Computed values

1. Mg4CBr4 (space group I4/mmm, #139): PET-OMat-S (machine-learned potential) (remark: without LO-TO splitting) maximum zone-center phonon frequency (no LO-TO splitting) 465 cm⁻¹
2. GaAlBAs3 (space group P3m1, #156), under biaxial strain of +1.6% in the (0001) plane, other dimensions fixed: GGA-PBE (remark: without LO-TO splitting) maximum zone-center phonon frequency (no LO-TO splitting) 597 cm⁻¹
3. Ga3Li (space group Pm-3m, #221), under biaxial strain of -2.4% in the (111) plane, other dimensions fixed: GGA-PBE (remark: without LO-TO splitting) maximum zone-center phonon frequency (no LO-TO splitting) 327 cm⁻¹
4. Hg3SeTe2 (space group P3m1, #156): Stillinger-Weber (force field) (remark: without LO-TO splitting) maximum zone-center phonon frequency (no LO-TO splitting) 204 cm⁻¹